Computed values

[r2SCAN+rVV10] ThOsZn (Imma): net spin moment = 0.00 Bohr magnetons per atom
[DFT (r2SCAN)] LiCaSb (F4̄3m): high-frequency dielectric constant ε_∞ (r2SCAN) = 6.33
[r2SCAN, averaged at 300 K] cubic double perovskite Sr₂AlSbO₆: average hole effective mass = 1.71 m_0
[r2SCAN+rVV10] Laves phase KBi₂: V/N = 35.2 Å3/atom
[an optimally tuned hybrid (PBE-based)] SrZnSnSe₄ (Ama2): tuned amount of Fock exchange in the short range = 34.3 %, spread of the WF selected for tuning = 2.44 Å²
[r2SCAN, of the electrons alone, at long wavelengths] Pb2SeI2 (P-3m1): optical anisotropy Δn = 0.466, refractive index (RI) = 2.811
[r2SCAN+rVV10] KSr3SnSb (Pmc21): calculated band-gap energy = 0.34 eV
[DFT (r2SCAN)] K₂Na₃(CN₂)₂(N₃) (P1): crystallographic density D_x = 2.12 g/cm3, energy above the convex hull of competing phases = 47 meV atom⁻¹, cohesive energy per atom = 4.26 eV per atom